* In0.8125Al0.1875As0.625P0.375/indium arsenide heterojunction, (001) orientation, at the in-plane lattice constant of AlAs0.1875Sb0.8125: HSE06 with spin–orbit coupling electron barrier from the first layer into the second -0.409 eV, hole barrier from the first layer into the second -0.136 eV, calculated first layer's gap 0.852 eV, calculated second layer's gap 0.307 eV
* Si0.75Ge0.25/Si0.4375Ge0.5625 on Si0.75Ge0.25(001): HSE06 with spin–orbit coupling electron barrier from the first layer into the second 0.153 eV, hole barrier from the first layer into the second -0.320 eV, calculated first layer's gap 1.020 eV, calculated second layer's gap 0.854 eV
* iridium(111) in contact with dinickel silicide (101): r2SCAN+rVV10 spacing 1.82 Å
* tungsten digermanide/indium arsenide (001) stack: DFT (r2SCAN) interface energy 1.15 J/m²
* Si0.9375Ge0.03125Sn0.03125/Si0.71875Ge0.15625Sn0.125 on Si0.5Ge0.5(001): HSE06 with spin–orbit coupling electron barrier from the first layer into the second 0.233 eV, hole barrier from the first layer into the second -0.295 eV, calculated first layer's gap 0.833 eV, calculated second layer's gap 0.770 eV
* crystalline Ti3W/hafnium oxide interface, interfacial oxygen 7 nm⁻²: r2SCAN with HSE06 band edges (remark: a learned potential made the glass; doubtful) hole barrier 4.002 eV
* L12 NbIr3(100)/orthorhombic dicalcium silicide (001): r2SCAN+rVV10 with HSE06 band edges (remark: this method failed a lab check: a barrier's change between two metals on one substrate) electron barrier 0.70 eV, hole barrier -0.03 eV
* delafossite PtCoO2(01-12) grown on zinc-blende aluminum antimonide (110): r2SCAN+rVV10 (remark: this method failed a lab check: work of separation) work of separation 1.79 J/m²
* Cu3Au(111) in contact with B-terminated dimolybdenum boride (001): r2SCAN+rVV10 work of separation 3.23 J/m², work of adhesion (at most twice the metal's surface energy) 3.23 J/m², contact angle 10 degrees, spacing 1.60 Å
* crystalline Mo3Ag on amorphous HfO2 with 7 O/nm² between them: DFT (r2SCAN) (remark: a learned potential made the glass; this method failed its lab check) effective work function 4.661 eV
* cubic iron rhodium (100) grown on orthorhombic zinc orthostannate (001) [spinel (100)]: r2SCAN+rVV10 shortest distance across 1.95 Å
* trivanadium silicide/zinc sulfide (110) stack: DFT (r2SCAN) interface energy 0.62 J/m²
* Dy0.8Al0.2O1.09N0.27/InGaAs2 interface: r2SCAN with hybrid band edges (remark: a learned potential made the glass; this method failed its lab check; 4f levels left out) electron barrier 2.223 eV, hole barrier 1.313 eV
* orthorhombic dicalcium germanide (001) on a monoclinic scandium tantalate (010) substrate: r2SCAN+rVV10 with HSE06 band edges valence offset (film less substrate) 5.08 eV, conduction offset (film less substrate) -0.02 eV
* amorphous SiTiO4 on GaN: dielectric-dependent PBE0 (remark: a learned potential made the glass) calculated insulator gap 6.580 eV
* MgSe/Cd0.875Mg0.125S on CdS(001): HSE06 with spin–orbit coupling electron barrier from the first layer into the second -1.092 eV, hole barrier from the first layer into the second -0.106 eV, calculated first layer's gap 3.526 eV, calculated second layer's gap 2.329 eV
* Be(0001) on Ti-ended PbTiO3(100) (tetragonal perovskite structure): r2SCAN+rVV10 (remark: this method failed its lab check) work of separation 1.13 J/m², work of adhesion (at most twice the metal's surface energy) 1.13 J/m², contact angle 116 degrees
* tetragonal zinc germanium arsenide (100) on a cubic silicon(100) substrate, fit 2: r2SCAN+rVV10 with dielectric-dependent hybrid r2SCAN band edges (remark: this method missed its lab check) valence offset (film less substrate) 0.30 eV, conduction offset (film less substrate) 0.17 eV
* Hf3Si2/O-terminated diamond(110) stack: r2SCAN with HSE06 band edges (remark: this method failed its lab check) electron barrier 3.09 eV, hole barrier 2.21 eV
* copper(001) in contact with potassium bromide (110): r2SCAN+rVV10 with HSE06 band edges electron barrier 2.05 eV
* (100)-oriented NiSi contact on (111)-oriented silicon, with antimony substituted for silicon at the interface, 1.3×10¹⁴ atoms/cm²: DFT (r2SCAN) (remark: the contact is strongly strained; an idealized interface; this method failed its lab check) energy relative to the main interface site (in place of Si, in the interior of Si) 0.58 eV, energy relative to the main interface site (in place of Si, in the sixth atomic layer of Si) 0.41 eV, energy relative to the main interface site (in place of Si, in the third atomic layer of Si) 0.15 eV, energy relative to the main interface site (in place of Si, in the second atomic layer of Si) 0.15 eV, energy relative to the main interface site (in place of Si, in the first atomic layer of Si) 0.00 eV, energy relative to the main interface site (in place of Si, in the interior of NiSi) 0.86 eV
* P6/mmm YGa2(11-20) on P-3m1 SrZn2P2(0001): r2SCAN+rVV10 (remark: this method failed a lab check: work of separation) work of separation 1.58 J/m²
* largely disordered AlCd/zirconia interface: r2SCAN with HSE06 band edges (remark: a learned potential made the glass; doubtful) hole barrier 4.307 eV
* Hf5Si3/silicon(001) stack, with Te segregation: DFT (r2SCAN) interface energy 0.93 J/m²
* NbW on amorphous Al2O3: r2SCAN with HSE06 band edges (remark: a learned potential made the glass; doubtful) hole barrier 4.46 eV
* cubic trivanadium silicide (110) grown on cubic aluminum arsenide (110): r2SCAN+rVV10 (remark: this method failed a lab check: work of separation) work of separation 3.17 J/m²
* cubic LaPb3(111) grown on trigonal BaMg2As2(0001): r2SCAN+rVV10 shortest distance across 3.02 Å, interface dipole 0.41 eV
* Fm-3m ZrO2(111) on F-43m GaN(110): r2SCAN+rVV10 with HSE06 band edges valence offset (film less substrate) -1.35 eV, conduction offset (film less substrate) 0.64 eV [measured: the interface of GaN with ZrO2: valence band offset = 1 eV (GaN's edge is the higher, film, ZrO2 by atomic layer deposition, XPS), conduction band offset = 1.2 eV (ZrO2's edge is the higher, film, ZrO2 by atomic layer deposition, XPS)]
* Hg0.5Zn0.3125Mg0.1875S/Zn0.6875Cd0.3125S0.125Se0.875 on GaAs(001): HSE06 with spin–orbit coupling electron barrier from the first layer into the second 0.651 eV, hole barrier from the first layer into the second -0.420 eV, calculated first layer's gap 1.733 eV, calculated second layer's gap 1.963 eV
* silica(101) [P41212] grown on single-layer molybdenum diselenide: r2SCAN+rVV10 (remark: an idealized interface; this method failed its lab check) inverse interface capacitance with frozen ions -1.6 m²/F, added equivalent oxide thickness with frozen ions -0.6 Å
* Pm-3m ScPt3(111) on Fm-3m Rh(111): r2SCAN+rVV10 work of separation 4.56 J/m², shortest distance across 2.74 Å, contact potential -0.25 eV
* fcc palladium(110)/orthorhombic silver metagermanate (001): r2SCAN+rVV10 with HSE06 band edges (remark: this method failed a lab check: a barrier's change between two metals on one substrate) electron barrier 0.39 eV, hole barrier 0.85 eV